interstitial H in a stack of amorphous HfO2 between TiN(001) electrodes with 5.2 more O per nm², 2.4 Å from the electrode's outer plane at interface 1, 8.6×10¹³ per cm² / LAK (remark: one site in one model; not checked against measurements) / formation energy with the electron reservoir at the electrode Fermi level and H₂ molecules as the atomic reservoir: -0.29 eV